First-principles data

Task: estimate the r2SCAN result for SrCaIrO6 (P-31c, No. 163).
Answer: plasma frequency 0.89 eV, rms Fermi velocity 0.98 ×10⁵ m/s, resistivity times mean free path 66.2 ×10⁻¹⁶ Ω m² and spin polarisation of current 99 %

Task: estimate the r2SCAN result for Sc4NiGe8 (Pmm2, No. 25).
Answer: plasma frequency 4.09 eV, rms Fermi velocity 6.46 ×10⁵ m/s, resistivity times mean free path 20.1 ×10⁻¹⁶ Ω m², lowest plasma frequency 2.01 eV, highest plasma frequency 5.14 eV and resistivity times mean free path along best axis 13.2 ×10⁻¹⁶ Ω m²